Calculated properties

| Compound | System | Method | Remark | Stable charge across the gap of Ge [e] |
|---|---|---|---|---|
| interstitial H near the interface of HfO2 on Ge(001) | 1.2 Å into the Ge from interface 2, the lower (001) face of Ge against HfO2, bonded to 1 O at charge +1, bonded to 1 O at charge -1 | r²SCAN | one site in one model; shallow levels aren't counted; its depth differs with its charge | 1 |